| Crystal | Space group | Case | Method | Remark | Result |
|---|---|---|---|---|---|
| TiIrRhIn | I-4m2 | +1% biaxial strain in the (001) plane, other dimensions held | PET-OMAD-S (machine-learned potential) | without LO-TO splitting | highest phonon wavenumber at q = 0 (without LO–TO splitting) 225 cm-1 |
| elpasolite K2LiAlH6 | - | - | GGA-PBEsol | - | computed Eg 2.31 eV |
| FeIn2Si | P63/mmc | - | r²SCAN | doubtful: it relaxed to a cell whose proportions differ from the given one's by over 8% | density of electronic states g(E) within roughly 0.2 eV on either side of the Fermi level 0.514 states/eV per atom; spin polarization near the Fermi level -12.56 %; c11 68.79 GPa; c12 102.1 GPa; c13 33.98 GPa; c33 50.77 GPa |
| K2BaSrSb2 | P-4m2 | - | r²SCAN | - | mass per unit volume 3.384 g/cm^3; average distance from each atom to its closest neighbor 3.506 Å; a-axis length 5.746 Å; lattice parameter c 8.124 Å; average of the 4 shortest interatomic distances from the K site 3.519 Å |